According to PBEsol ΔSCF on r2SCAN+rVV10 geometries, a Br atom (bonded to Ti, and to Ti of the surface; one of 4 alike) of intact adsorbed TiBr4 on clean TiN(100) (surface concentration Γ = 0.86 nm⁻²) (remark: not checked against measurements) has a Br 3d5/2 BE shift (after adding the work function of the surface without adsorbates, reference: Br attached to Ti in TiBr4 vapor) of -3.72 eV.

At the HSE06 ΔSCF on r2SCAN+rVV10 geometries level, a Br atom (bonded to Ga; accepting an H bond from O; one of 3 alike) of intact adsorbed GaBr3 on OH-terminated α-cristobalite SiO2(101) bearing 4.9 single Si–OH groups per square nanometer (surface concentration Γ = 0.61 nm⁻²) (remark: not checked against measurements) shows a Br 3d5/2 XPS chemical shift referenced to the Br atom bonded to Ga in the free GaBr3 molecule of -1.16 eV.

According to r2SCAN ΔSCF on r2SCAN+rVV10 geometries, a Br atom (bonded to 2 Zn of the surface) of reacted HBr (split into Br (on Zn) and H (on O)) on bare wurtzite ZnO(10-10) (coverage 0.75 per nm²) (remark: not checked against measurements; other products may be lower) has a Br 3d5/2 XPS chemical shift referenced to the Br atom bonded to H in the free HBr molecule of -3.21 eV, a ΔBE_initial(Br 3d5/2) vs. Br bonded to H in HBr(g) of -0.74 eV and a final-state component ΔE_final of the Br 3d5/2 shift from Br bonded to H in HBr gas of -2.47 eV.

According to PBEsol ΔSCF on r2SCAN+rVV10 geometries, a Br atom (bonded to Ti) of intact adsorbed TiBr4 on Ir(111) surface with a 1/4 ML (2×2) oxygen overlayer in fcc hollow sites (surface concentration Γ = 0.98 nm⁻²) (remark: not checked against measurements; at best metastable, as a reacted form is lower; a bond of the surface opens) has a Br 3d5/2 BE shift (after adding the work function of the surface without adsorbates, reference: Br attached to Ti in TiBr4 vapor) of -1.86 eV.